formula & system & method & d(H–C) at the TS (bond formed) [Å] & d(Zn–O) at the TS (bond formed) [Å] & transition-state interatomic distance of the O–H bond broken in the reaction [Å] & transition-state interatomic distance of the Zn–C bond broken in the reaction [Å] & lower bound on the imaginary vibrational wavenumber of the transition state [1/cm] \\
\hline
TiN(111) where the next N layer is entirely O, one in three of which bears H & reaction O-H* + ZnEt2 → O-ZnEt* + C2H6 (first ligand exchange), slab model with a 0.93 nm² lateral cell & r²SCAN+rVV10 & 1.50 & 2.51 & 1.15 & 2.09 & 670 \\